Formula & Space group & Case & Theory & Remark & γ$_{surf}$ [J/m2] \\
\hline
Al2GeTe & I-42d & (110) surface, 14.8 Å film & PET-OMat-S (machine-learned potential) & - & 0.54 \\
NiTi (010) & Pnma & 8.1 Å film & DFT-LDA & doubtful: it includes the strain energy of another functional's geometry & 2.51 \\
MgZn$_{3}$Se$_{3}$Te (11$\bar{2}$0) & R3m & 6.2 Å film & HSE06 hybrid DFT & - & 0.37 \\
CaMnFeSi$_{2}$ (100) & I$\bar{4}$m2 & 7.7 Å film & optB86b-vdW & doubtful: it includes the strain energy of another functional's geometry & 1.93 \\
L12 VPd$_{3}$ (111) & - & 11.1 Å film & r2SCAN+rVV10 & - & 1.95 \\
LaPtAl (001) & Pnma & 7.8 Å film & HSE06 hybrid DFT & doubtful: it includes the strain energy of another functional's geometry & 1.30 \\
SrLaZn$_{2}$Si$_{2}$ (11$\bar{2}$0) & P$\bar{3}$m1 & 8.4 Å film & r2SCAN+D4 & - & 1.32 \\
InAl$_{4}$N$_{5}$ (100) & I$\bar{4}$ & 10.6 Å film & HISS & doubtful: it includes the strain energy of another functional's geometry & 3.79 \\
CsBr2 & I4/mmm & (110) surface, 13.8 Å film & r2SCAN meta-GGA & - & 0.09 \\
Nb$_{4}$NiInC$_{2}$ (11$\bar{2}$0) & P$\bar{6}$m2 & 4.7 Å film & BLYP & doubtful: it includes the strain energy of another functional's geometry & 1.84 \\
MgTiTa (110) & P4/nmm & 9.2 Å film & PET-MAD-S 1.6 (machine-learned potential) & - & 1.73 \\
Zr$_{6}$Al$_{2}$P (10$\bar{1}$0) & P$\bar{6}$2m & 13.0 Å film & MACE-MPA-0 (machine-learned potential) & - & 1.70 \\
MgGa$_{2}$GeN$_{4}$ (100) & I$\bar{4}$2m & 4.6 Å film & GGA-PBEsol & - & 3.01 \\
HfPtAl (10$\bar{1}$0) & P$\bar{6}$2m & 12.3 Å film & r2SCAN meta-GGA & - & 2.24 \\
Pd$_{3}$S$_{2}$ (0001) & R32 & 10.3 Å film & GGA-PBEsol & - & 0.91 \\
Pt$_{2}$Ag (11$\bar{2}$0) & P$\bar{3}$m1 & 12.4 Å film & HISS & doubtful: it includes the strain energy of another functional's geometry & 1.76 \\